Computed values

F1 Ge1 N1 [Cmc21, no. 36] was studied in r2SCAN+rVV10, where its EFG tensor eigenvalue Vzz for Ge equals 5.92 ×10²¹ V/m², its electric field gradient asymmetry η at the germanium nucleus equals 0.51, its Ge quadrupolar coupling constant CQ (absolute value) equals 28.1 MHz, its highest zero-field quadrupole resonance frequency of the Ge nuclei equals 4.58 MHz, its EFG tensor eigenvalue Vzz for N equals -9.20 ×10²¹ V/m² and its electric field gradient asymmetry η at the nitrogen nucleus equals 0.01.